Q: What does r2SCAN+rVV10 give for the band of the Si-H stretch of SiH bonded to Ge and two Si (one mode per cell) at the reacting site after the step Cl* + H* → HCl(g) (with one atom from each of two neighbouring top atoms that aren't dimerised (SiH-Cl and GeH-H); each site atom also has an outer H) on otherwise H-covered Si(001)-2×1 (2.4 nm² cell) (remark: the product may have lower forms)?
A: The average bond length for the stretching mode is 1.492 Å and the bond-projected interatomic force constant in Cartesian coordinates is 16.2 eV/Å².

Q: What does r2SCAN+rVV10 give for the band of the O-H stretch of OH bonded to Hf (the 2nd highest in wavenumber of 3 such; one mode per cell) at the reacting site before the step Hf-O-H* + SiH3(NiPr2) → Hf-O-SiH3* + HNiPr2 (earlier: HfCl4 binds at O-H and loses Cl as HCl, then H2O replaces the grafted group's Cl with OH, releasing HCl (three times)) on (101) surface of α-cristobalite SiO2 with 4.9 Q³ silanols/nm² (in-plane cell area of 1.6 nm²)?
A: The average bond length for the stretching mode is 0.959 Å and the bond-projected interatomic force constant in Cartesian coordinates is 51.2 eV/Å².